Computed values

| formula | case | method | remark | segregation energy from the same sort of site in bulk RuAl (negative if bound) at the most stable site [eV] |
|---|---|---|---|---|
| interstitial nitrogen impurity at the [11̄0]-axis Σ9 (221) symmetric tilt boundary in RuAl (CsCl prototype) | 1.25 solute atoms/nm² | RPBE | not checked against measurements | -0.65 |